First-principles data

* initially bare TiN(100), then modified (N replaced by 2 O: 5.6 per nm²), recoil ejection of TiO from the surface, kick along the outward normal to the group TiO as a whole with ligands that it shared with its neighbours, which has 1 Ti-N, 3 Ti-O and 1 O-Ti bonds to the surface and whose Ti is outermost, 0.71 nm² cell at 0 K, one trajectory after a recoil of 13.4 eV: r2SCAN molecular dynamics instantaneous restoring force experienced by the TiO moiety at time 8.54 fs 5.53 eV/Å, instantaneous restoring force experienced by the TiO moiety at time 18.08 fs 4.43 eV/Å, instantaneous restoring force experienced by the TiO moiety at time 28.88 fs 3.76 eV/Å, instantaneous restoring force experienced by the TiO moiety at time 39.78 fs 3.20 eV/Å, instantaneous restoring force experienced by the TiO moiety at time 53.32 fs 2.96 eV/Å, instantaneous restoring force experienced by the TiO moiety at time 69.94 fs 2.22 eV/Å
* diffusion of the pair of substitutional Mo and a vacancy on Al sites along the Σ5 (310)[001] symmetric tilt grain boundary in CsCl-type IrAl: DFT-PBEsol (remark: not checked against measurements; not relaxed in its magnetic state) diffusion barrier along [001] 2.14 eV, lowest-direction migration energy relative to bulk -1.61 eV, migration barrier in the easiest direction minus the bulk's, plus the segregation energy -3.16 eV
* a 3-atom Nb cluster on α-cristobalite SiO2(101) with 4.9 F per nm²: r2SCAN+rVV10 (remark: this method missed its lab check; reactions weren't searched for, so a lower one may exist) energy of a surface-bond-breaking form relative to the ground-state intact form -2.16 eV
* amorphous ternary oxide containing indium and zinc in a mole ratio of 2 to 1, O atom (bonded to 4 In; 2.88 Å from the defect) at interstitial H (charge -1; as H on metal; nearest metals Zn at 1.9 Å, In at 2.0 Å, Zn at 2.1 Å, Zn at 2.8 Å and In at 3.3 Å): DFT-r2SCAN (remark: not checked against measurements; a learned potential made the glass; usually not the lowest form at this charge; without the cell's charged background, about 0.2 eV higher per unit of positive charge; with the core hole its sign may differ) initial-state O 1s core-level binding energy shift relative to the O average in the defect-free film -0.17 eV, initial-state O 1s core-level binding energy shift relative to the same atom in the defect-free structure -0.11 eV